CsCaSbCl₆ in P312, no. 149, +1% biaxial strain parallel to (0001) by r2SCAN → median ħω of optical transitions 7.891 eV, ΔE vs. the undeformed cell 0.513 meV per atom, average in-plane stress (tensile positive) 0.250 GPa
CdTiO3 in Pnma, +1.6% uniaxial strain along [001] by EV93 → median ħω of optical transitions 4.964 eV
RbAlSe₂O₈ in P3̄m1, no. 164, 8 GPa by r2SCAN → median ħω of optical transitions 11.93 eV
Ta₂O₅ (tantalum pentoxide) in C2/m, no. 12, 6 GPa by HSE06+BSE → median ħω of optical transitions 7.075 eV